DFT results

Task: estimate the PBEsol result for MoV2TiO6 [R3].
Answer: total magnetic moment per atom 0.20 μB per atom

Q: What does r2SCAN give for NiV5 [P2/m] (+1.5% biaxial strain in the (001) plane, other dimensions held)?
A: The average nearest-neighbor distance is 2.521 Å, the shortest Ni–neighbor distance in the first coordination shell is 2.521 Å and the largest Ni–ligand distance in the first coordination shell is 3.041 Å.

Q: What does r2SCAN give for InGa2AsNSb [P1]?
A: The average nearest-neighbor distance around N (CN = 4) is 2.091 Å.

Task: estimate the HSE06 result for Ga2Ru [Fddd] (at 3 GPa) (remark: without LO-TO splitting).
Answer: ω_max(Γ) 304 1/cm